Within GFN1-xTB (tight binding), In2PAs (space group P3m1) (-1.2% biaxial strain in the (0001) plane) is found to have a lowest optical-branch frequency at the BZ center (negative for an imaginary mode) of 18.40 cm^-1.
BiAlPAs (space group R3m) was studied in r²SCAN, where its V/N equals 27.5 Å³/atom.
Within EAM (force field), L10 AuCu (space group P4/mmm) (+1% uniaxial strain along [110]) (remark: without LO-TO splitting) is found to have a highest optical phonon frequency at Γ of 197 cm^-1.
Within PET-OMat-S (machine-learned potential), V₂Pt (space group Fmmm) is found to have a V/N of 14.2 Å³/atom.
Within r²SCAN, IrCd₂ (space group Fm-3m) is found to have a DOS near E_F (about ±0.2 eV) of 0.404 states/eV per atom, an average band velocity magnitude at E_F of 6.422 10⁵ m/s, a polarization-averaged intraband plasma energy of 5.128 eV and a ⟨ρλ⟩ (orientational average) of 14.70 10⁻¹⁶ Ω m².
RuCu₄ (space group I4/mmm) was studied in PBEsol, where its DOS near E_F (about ±0.2 eV) equals 0.678 states/eV per atom, its VRH shear modulus G equals 66.38 GPa, its Hill-averaged Young's modulus equals 179.0 GPa, its elastic stiffness constant C11 equals 287.4 GPa, its elastic stiffness constant C12 equals 149.1 GPa and its elastic stiffness constant C13 equals 168.4 GPa.
Within HSE06+D3(BJ), TiNb₃S₈ (space group R3m) is found to have a DOS near E_F (about ±0.4 eV) of 0.191 states/eV per atom, a spin polarization near the Fermi level of 69.29 % and a max. atomic spin moment m_s of 0.513 Bohr magnetons.
Within r²SCAN, Ru₄Al₉In₃ (space group P2/m) is found to have an E_form of -0.42 eV atom⁻¹.
Within PBEsol, Nd₂Ni₂GeSi (space group P-6m2) is found to have a DOS near E_F (about ±0.2 eV) of 2.467 states/eV per atom, a spin polarization near the Fermi level of 51.84 % and a max. atomic spin moment m_s of 2.928 Bohr magnetons.
NaBaAgGeSe₄ (space group I-4) was studied in HISS, where its V/N equals 27.7 Å³/atom.
Within PBEsol, AgBi₂AsS₂ (space group I-4m2) (at 1 GPa) is found to have a lowest optical-branch frequency at the BZ center (negative for an imaginary mode) of 14.25 cm^-1.
Within HSE06, Hf₆VMoSi₄ (space group C2/m) (remark: doubtful: the average over energy may be far from the value at the Fermi level itself, and can even change the other way) is found to have a DOS near E_F (about ±0.4 eV) of 0.511 states/eV per atom.
Pb₂Zn₂Se₃Te (space group C2) was studied in r²SCAN, where its calculated minimum direct energy gap equals 1.559 eV.
Be6ZnS2Se5 (space group R3m) was studied in PET-OMAD-S (machine-learned potential), where its elastic stiffness constant C44 equals 43.60 GPa, its Poisson's ratio (Voigt–Reuss–Hill average) equals 0.241, its polycrystalline longitudinal elastic wave velocity v_l equals 5.907 km s⁻¹, its v_t (polycrystal) equals 3.450 km s⁻¹ and its Θ_D (elastic) equals 444.5 K.
Within PBEsol, Ti₃MoSi₂ (space group Fmm2) (+2% uniaxial strain along [010]) (remark: without LO-TO splitting) is found to have a highest optical phonon frequency at Γ of 469 cm^-1.
Within PBEsol, V₃Ni₂ (space group I4/mmm) is found to have a lowest optical-branch frequency at the BZ center (negative for an imaginary mode) of 116.4 cm^-1.
Measurements on ZnO (P63mc) find a thermal conductivity of 0.6 W/(cm K), a thermal conductivity of 60 W/(m K) (wurtzite, in the basal plane) and a thermal conductivity of 54 W/(m K) (single crystal, along c, 300 K). Within r²SCAN, zinc(II) oxide is found to have a lowest optical-branch frequency at the BZ center (negative for an imaginary mode) of 92.09 cm^-1, a mean phonon thermal conductivity κ_ph at a temperature of 300 K of 50.01 W/(m K), a κ_lat ⊥ c at 300 K of 48.18 W/(m K), a κ_L along the c axis at 300 K of 53.67 W/(m K) and a mean phonon thermal conductivity κ_ph at 300 K, excluding phonon-isotope scattering of 55.52 W/(m K).
AgCu₂Br₄ (space group I-4) (on the lattice of AgCu2I4) was studied in PET-OMat-S (machine-learned potential) (remark: without LO-TO splitting), where its highest optical phonon frequency at Γ equals 154 cm^-1.
Within MACE-MPA-0 (machine-learned potential), LaZrCo2Sn2 (space group P-3m1) (remark: without LO-TO splitting) is found to have a highest optical phonon frequency at Γ of 196 cm^-1.
Within r²SCAN, Ba₃HfZrTiO₉ (space group P3m1) (+1% biaxial strain in the (0001) plane) is found to have a lowest optical-branch frequency at the BZ center (negative for an imaginary mode) of 87.55 cm^-1.
Within r²SCAN, Sc₂NbZn (space group P4/mmm) (on the lattice of Sc2ZrZn) is found to have a lowest optical-branch frequency at the BZ center (negative for an imaginary mode) of 116.5 cm^-1.
HfTiVN₃ (space group P3m1) (-0.8% biaxial strain in the (0001) plane) was studied in HSE06, where its V/N equals 9.8 Å³/atom.
Within PBEsol, MnCo₂Sn₃ (space group Cmmm) is found to have an E_form of -0.11 eV atom⁻¹.
SrIrNiB2 (space group I-4m2) was studied in PBEsol, where its E_form equals -0.41 eV atom⁻¹.
Ga2PbBr6 (space group R3) was studied in r2SCAN+D3(BJ), where its lowest optical-branch frequency at the BZ center (negative for an imaginary mode) equals 28.52 cm^-1.
Within HSE06, ZrVW₂ (space group P4/mmm) is found to have a lowest optical-branch frequency at the BZ center (negative for an imaginary mode) of 76.29 cm^-1.
Ag₂TaPO₆ (space group P-1) was studied in PBEsol, where its CBM effective mass equals 0.63 m₀.
Within revTPSS, ZrTa2Hf3 (space group P4/mmm) is found to have an E_form of 0.16 eV atom⁻¹.
gallium monoxide (space group Imm2) (+1% uniaxial strain along [010]) was studied in r²SCAN (remark: without LO-TO splitting), where its highest optical phonon frequency at Γ equals 646 cm^-1.
Ba₄S₃O (space group C2/m) was studied in HSE06, where its calculated bandgap equals 2.87 eV.
Within HSE06, KGaGeS₄ (space group I-4) is found to have a calculated bandgap of 3.97 eV.
Within r2SCAN+D3(BJ), BiAsS₃ (space group Pmn2₁) (remark: doubtful) is found to have a CBM effective mass of 0.60 m₀.